- α-quartz SiO2 in P3221, F on O's site next to a vacancy of O, net spin 0 μB at charge +3 and 1 μB at charge +2, in a metastable form at charge +2: r2SCAN (remark: one charge is never the lowest (negative U); the pair isn't bound at some charges; an unsure charge correction; one vibration describes it poorly; from an extrapolated curve; such values missed their lab check) Huang–Rhys factor S for relaxation in charge state +2 from the geometry of charge state +3 170